Computed values

| Crystal | Symmetry | Theory | Result |
|---|---|---|---|
| BaSiP2 | I-42d | hybrid DFT (HSE06) | calculated band gap 1.4 eV |
| Co3Rh4O12 | Im-3 | r2SCAN+U | volume 10 Å³/atom |
| In2Nb3S6 | R32 | r2SCAN+rVV10 | wavelength (dip in reflectance) 600 nm; reflectance (dip in reflectance) 33 % |
| Ba2YCu2F11 | P32 | hybrid DFT (HSE06) | calculated band gap 4.9 eV |